Calculated properties

Task: estimate the rev-vdW-DF2 result for an ordered monolayer of the sulfonic acid C8H18O3S (R-SO3H → RSO3* + H*, R = octyl, H* on a surface anion) on pristine m-HfO₂(1̄11) (remark: this kind of calculation missed its lab check).
Answer: preferred areal density based on per-molecule energy (2.29 versus 4.58) 2.29 molecules/nm²

Task: estimate the r2SCAN+rVV10 on rev-vdW-DF2 geometries result for an ordered monolayer of the carboxylic acid C11H5F17O2 (R-COOH → RCOO* + ½ H2, R = 1H,1H,2H,2H-perfluorodecyl) on clean copper (111) surface (remark: this kind of calculation missed its lab check).
Answer: SAM packing density with the lowest energy per adsorbate (2.6 vs 3.04 vs 3.64) 3.64 molecules/nm²

Q: What does r2SCAN+rVV10 on rev-vdW-DF2 geometries give for an ordered monolayer of the amine C6H7N (R-NH2 → RNH2*, R = phenyl) on bare (0001)-oriented α-Al₂O₃ substrate (remark: this kind of calculation missed its lab check)?
A: The SAM packing density with the lowest energy per adsorbate (2.56 vs 3.41 vs 5.11) is 2.56 molecules/nm².

Q: What does rev-vdW-DF2 give for an ordered monolayer of the carboxylic acid C12H22O2 (R-COOH → RCOO* + H*, R = undec-10-enyl, H* on a surface anion) on bare Cu2O(111) (remark: this kind of calculation missed its lab check; a non-stoichiometric surface may be more stable; at one density or more, not every molecule is bonded to the surface; at one density or more, protons moved, so the layer isn't quite the equation's product; at one density or more, includes a rearrangement of the surface)?
A: The preferred areal density based on per-molecule energy (3.23 versus 4.84) is 3.23 molecules/nm².

Task: estimate the r2SCAN+rVV10 on rev-vdW-DF2 geometries result for an ordered monolayer of the sulfonic acid C4H10O3S (R-SO3H → RSO3* + H*, R = butyl, H* on a surface anion) on clean TiO₂ anatase (101) (remark: this kind of calculation missed its lab check).
Answer: SAM packing density with the lowest energy per adsorbate (2.58 vs 3.45 vs 5.17) 2.58 molecules/nm²

Q: What does optB88-vdW on rev-vdW-DF2 geometries give for an ordered monolayer of the phosphonic acid C4H11O3P (R-PO(OH)2 → RPO3H* + ½ H2, R = butyl) on clean cobalt (0001) surface (remark: this kind of calculation missed its lab check)?
A: The SAM packing density with the lowest energy per adsorbate (3.17 vs 3.81 vs 4.76) is 4.76 molecules/nm².

Task: estimate the r2SCAN+rVV10 on rev-vdW-DF2 geometries result for an ordered monolayer of the phosphonic acid C12H24F3O3P (R-PO(OH)2 → RPO3H* + ½ H2, R = 12,12,12-trifluorododecyl) on clean molybdenum (110) surface (remark: this kind of calculation missed its lab check).
Answer: SAM packing density with the lowest energy per adsorbate (3.58 vs 4.09 vs 4.77) 4.77 molecules/nm²

Task: estimate the optB88-vdW on rev-vdW-DF2 geometries result for an ordered monolayer of the amine C6H7N (R-NH2 → RNH2*, R = phenyl) on pristine m-WO₃(001) (remark: this kind of calculation missed its lab check).
Answer: preferred areal density based on per-molecule energy (1.84 versus 3.69) 3.69 molecules/nm²